Computed values

clean Si(001)-2×1, reaction H2Se(g) → SeH* + H* (dissociative adsorption) at the two atoms of one dimer (bare Si and bare Si), 2.36 nm² cell
functional: r²SCAN+rVV10
zero-point correction to ΔE_rxn, from the separated reactants to the product: 0.08 eV

otherwise H-terminated Si(001)-(2×1), reaction I* + H* → HI(g) (recombinative desorption) at neighbouring atoms of two dimers in one row (Ge-I and Ge-H), slab model with a 2.36 nm² lateral cell
functional: r²SCAN+rVV10
ZPE(separated products) − ZPE(initial state): -0.08 eV

hydroxyl-covered α-Al2O3(0001) surface bearing 15.3 bridging OH groups nm⁻², reaction O-H* + HfCl4 → O-HfCl3* + HCl (first ligand exchange), slab model with a 1.37 nm² lateral cell
functional: r²SCAN+rVV10
remark: other bonds change too
change in zero-point energy from the separated reactants to the separated products: -0.14 eV

Ge(100)-2×1 with each dimer capped by one OH and one H and all OH aligned along one side of the row, etch step (*Ge)2(*GeH)Ge(OH) + HCl(g) → (*Ge)2(*GeH)GeCl + H2O(g) (HCl replacing OH), at the Ge that starts bonded to O at 1.80, Ge at 2.44, Ge at 2.45 and Ge at 2.52 Å, whose 1.80 Å bond breaks, 1.28 nm² cell
functional: r²SCAN+rVV10
ZPE(separated products) − ZPE(separated reactants): 0.06 eV

4H-SiC(0001) surface with each topmost Si atom terminated by one H atom, etch step (*C)2SiH2 + H(g) → (*C)SiH3 + *C• (H• breaking the Si-C back bond, from the Si side; once the site has reacted with 1 H2), simulation box with 0.98 nm² in-plane area
functional: r²SCAN+rVV10
remark: on the hexagonally stacked one of this polytype's two terraces; other bonds change too
zero-point vibrational energy (ZPVE) contribution to the reaction energy from isolated reactants to product: 0.20 eV

Pt(111) with 3.7 F/nm² on the terrace, etch step *PtF4 + *F → PtF5(g) (the Pt is an adatom, and takes F from the terrace), periodic surface cell, 1.07 nm² in area
functional: r²SCAN+rVV10
remark: its electronic state is in doubt; other bonds change too; the open-shell product is less sure
zero-point contribution to ΔE_rxn to the separated products: 0.00 eV

Mo(110) with 5.4 Cl/nm² on the terrace, etch step *MoOCl + *Cl → MoOCl2(g) (the Mo is an adatom, and takes Cl from the terrace), periodic surface cell, 1.12 nm² in area
functional: r²SCAN+rVV10
remark: the open-shell product is less sure
zero-point contribution to ΔE_rxn to the separated products: -0.04 eV

Si2N2O with an amorphous structure, reaction Si-O + NH3 → Si-NH2 + H-O of one molecule with one Si-O bond, site selected as typical, Si–O distance 1.61 Å, first shell of 3 O and 1 N for the attacked Si and 2 Si for the leaving O, Si–O–Si = 122°
functional: r²SCAN+rVV10
remark: a learned potential made the glass; other bonds change too; the attacked bond doesn't fully break
ZPE correction to ΔE_rxn (relative to the separated gas molecule and glass): 0.12 eV

W(110) with 3.5 F per nm² on its terrace, etch step *WF + *F → WF2(g) (the W is an adatom, and takes F from the terrace), 1.13 nm² cell
functional: r²SCAN+rVV10
remark: its electronic state is in doubt
zero-point contribution to ΔE_rxn to the separated products: -0.03 eV

bare TiN(111), ending in Ti, etch step XeF2(g) → F (on 3 Ti) + XeF (near the surface, with no covalent bond to it) (XeF2 breaking its Xe-F bond), 0.93 nm² cell
functional: r²SCAN+rVV10
remark: its electronic state is in doubt; r2SCAN+rVV10's magnetism here may be an artefact
change in zero-point energy from the separated reactants to the product: 0.00 eV

β-Ga2O3(010) slab with a fluorinated surface holding 11.6 F per nm², ligand transfer F* + CCl4 → Cl* + CFCl3, which hands Cl to a top Ga atom (originally bonded to 3 F and 2 O), periodic surface cell, 1.37 nm² in area
functional: r²SCAN+rVV10
remark: the ligand ends on another atom; the surface is metastable, as it has a lower form
ΔE_ZPE for the reaction, from isolated reactants to isolated products: 0.02 eV

amorphous Si3N4, reaction Si-N + HF → Si-F + H-N of one molecule with one Si-N bond, at one 1.63 Å bond picked for a low transition state, with the attacked Si bonded to 4 N, and the leaving N to 2 Si at an angle of 113° to the bond
functional: r²SCAN+rVV10
remark: a learned potential made the glass; the molecule splits at another bond first; the attacked bond doesn't fully break
ZPE correction to ΔE_rxn (relative to the separated gas molecule and glass): 0.14 eV

alpha-cristobalite SiO2 (101) surface, single silanol coverage 4.9 /nm², reaction O-Mg(C5H5)* + NH3 → O-Mg(NH2)* + CpH (co-reactant's ligand exchange; following O-H* + MgCp2 → O-Mg(C5H5)* + CpH; the grafted Mg is bonded to one O and one OH of the surface), slab model with a 1.63 nm² lateral cell
functional: r²SCAN+rVV10
remark: other bonds change too
change in zero-point energy from the separated reactants to the separated products: 0.12 eV

bare amorphous InGaZnO4, etch step *In + *OH + HCl(g) → *In-Cl + H2O(g) (HCl turning OH into H2O, with its Cl going to In; once the site has reacted with 1 HCl), 1.16 nm² cell
functional: r²SCAN+rVV10
remark: one patch of a glass that a learned potential made; other bonds change too; the reference surface relaxed to a lower form
ΔE_ZPE for the reaction, from isolated reactants to isolated products: 0.04 eV

Ti(0001) with 3.4 Br per nm² on its terrace, etch step *TiBr + *Br → TiBr2(g) (the Ti is an adatom, and takes Br from the terrace), 1.19 nm² cell
functional: r²SCAN+rVV10
remark: r2SCAN+rVV10's magnetism here may be an artefact; the open-shell product is less sure
zero-point contribution to ΔE_rxn to the separated products: -0.04 eV

amorphous Si46N32C26H28 (SiCN:H, [H] = 21 at.%), reaction Si-N + NH3 → Si-NH2 + H-N of one molecule with one Si-N bond, at one 1.79 Å bond picked for a low transition state and for a low product, with the attacked Si bonded to 1 H and 3 N, and the leaving N to 3 Si at angles of 89° and 120° to the bond
functional: r²SCAN+rVV10
remark: the glass is a bond-switching model; this glass's gap and easiest reactions may be those of defects; the molecule falls apart with next to no barrier
ZPE correction to ΔE_rxn (relative to the separated gas molecule and glass): 0.09 eV

otherwise H-covered InN(0001)-2×2 with N adatoms, reaction NH2* + H* → NH3(g) (recombinative desorption) at an adatom and the nearest rest atom (N-H and In-NH2), 1.30 nm² cell
functional: r²SCAN+rVV10
remark: a structure isn't fully relaxed
ZPE(separated products) − ZPE(initial state): -0.06 eV

Re(0001) with 3.8 F per nm² on its terrace, etch step *ReF + *F → ReF2(g) (the Re is an adatom, and takes F from the terrace), 1.05 nm² cell
functional: r²SCAN+rVV10
remark: the open-shell product is less sure
zero-point contribution to ΔE_rxn to the separated products: -0.03 eV

a-SiBCN containing 8 at.% H (Si28B24N54C8H10 cell), reaction B-N + NH3 → B-NH2 + H-N of one molecule with one B-N bond, at one reaction site screened for a low transition-state energy, with a 1.48 Å bond, first shell of attacked B: 2 N and 1 C, of leaving N: 2 B and 1 Si at 102° and 112° from that bond
functional: r²SCAN+rVV10
remark: the glass is a bond-switching model; other bonds change too; this glass's gap and easiest reactions may be those of defects; the molecule falls apart with next to no barrier
ZPE correction to ΔE_rxn (relative to the separated gas molecule and glass): 0.13 eV

clean InN(10-10), reaction Si (adatom) + In (top layer) → Si (top layer) + In (adatom) (an adatom's exchange into the top layer), 1.61 nm² cell
functional: r²SCAN+rVV10
remark: a carrier lies partly on the slab's underside
zero-point correction to ΔE_rxn: 0.05 eV

amorphous silicon nitride with excess silicon and 13 at.% incorporated H (SiN:H, simulated as Si52N56H16), reaction Si-N + HF → Si-F + H-N of one molecule with one Si-N bond, one representative scissile bond of 1.71 Å making angles of 115° and 118° at N, first shells: 1 H and 3 N around the attacked Si, 3 Si around the leaving N
functional: r²SCAN+rVV10
remark: the glass is a bond-switching model; the attacked bond doesn't fully break
ZPE correction to ΔE_rxn (relative to the separated gas molecule and glass): 0.13 eV

bare IrO2(110), etch step HF(g) → F (on 1 Ir) + H (on 1 O) (HF splitting its H-F bond, starting over Ir and O), 1.20 nm² cell
functional: r²SCAN+rVV10
change in zero-point energy from the separated reactants to the product: 0.15 eV

fluorinated monoclinic ZrO2(-111), with 18.0 F per nm², etch step *ZrF4 + HCl(g) → *ZrF4-Cl + H (on 1 O) (HCl splitting its H-Cl bond), at a site with one Zr that starts bonded to O at 1.97, O at 1.99, O at 2.24, F at 2.02, F at 2.07, F at 2.16 and F at 2.36 Å, 1.33 nm² cell
functional: r²SCAN+rVV10
remark: the product is barely a minimum; the surface is metastable, as it has a lower form
zero-point vibrational energy (ZPVE) contribution to the reaction energy from isolated reactants to product: 0.16 eV

Ir(111) with 5.9 Cl/nm² on the terrace, etch step *IrCl2 + *Cl → IrCl3(g) (the Ir is an adatom, and takes Cl from the terrace), periodic surface cell, 1.02 nm² in area
functional: r²SCAN+rVV10
remark: the open-shell product is less sure
zero-point contribution to ΔE_rxn to the separated products: -0.03 eV

LaAlO3 with an amorphous structure, reaction La-O + HF → La-F + H-O of one molecule with one La-O bond, one reaction site selected for a low transition state, bond length 2.53 Å, 6 O on the attacked La, 1 Al and 3 La on the leaving O, angles to that bond at O of 96°, 98° and 174°
functional: r²SCAN+rVV10
remark: a learned potential made the glass; other bonds change too; the molecule falls apart with no barrier; the attacked bond doesn't fully break
ZPE correction to ΔE_rxn (relative to the separated gas molecule and glass): 0.11 eV

hydroxylated h-La2O3(0001) with 10.0 OH/nm², reaction OH* + MeSO3H → O3SMe* + H2O (surface group's replacement), slab model with a 1.20 nm² lateral cell
functional: r²SCAN+rVV10
remark: the product isn't quite the equation's
change in zero-point energy from the separated reactants to the separated products: -0.04 eV

clean GaAs(001)-c(4×4)β, reaction SiH4(g) → SiH3* + H* (dissociative adsorption) at the two atoms of one dimer (bare As and bare As), the dimer is the middle one of its block, 1.28 nm² cell
functional: r²SCAN+rVV10
remark: other bonds change too
zero-point correction to ΔE_rxn, from the separated reactants to the product: 0.03 eV

Ru(0001), with a quarter layer of O in hcp hollows (2×2), reaction Ti(NMe2)4 → Ti(NMe2)3* + NMe2* (dissociative adsorption), 1.01 nm² cell
functional: r²SCAN+rVV10
remark: other bonds change too
zero-point correction to ΔE_rxn, from the separated reactants to the product: 0.00 eV

(01-12) InF3, ligand transfer F* + Hhfac → hfac* + HF, which hands hfac to a top In atom (originally bonded to 6 F), periodic surface cell, 1.17 nm² in area
functional: r²SCAN+rVV10
remark: the product has a lower form
ΔE_ZPE for the reaction, from isolated reactants to isolated products: -0.11 eV

otherwise H-covered Ge(001)-2×1, with one P atom as the first atom's partner in its dimer, reaction Cl* + H* → HCl(g) (recombinative desorption) at neighbouring atoms of two dimers in one row (Ge-Cl and Ge-H), no H on P, 2.56 nm² cell
functional: r²SCAN+rVV10
ZPE(separated products) − ZPE(initial state): -0.06 eV

otherwise clean Si(001)-2×1, with one Sn atom just under the site, reaction Cl* + H* → HCl(g) (recombinative desorption) at the two atoms of one dimer (Si-Cl and Si-H), 2.36 nm² cell
functional: r²SCAN+rVV10
ZPE(separated products) − ZPE(initial state): -0.08 eV

clean GaN(11-20) surface, reaction Si (adatom) + Ga (top layer) → Si (top layer) + Ga (adatom) (an adatom's exchange into the top layer), slab model with a 1.14 nm² lateral cell
functional: r²SCAN+rVV10
zero-point correction to ΔE_rxn: 0.05 eV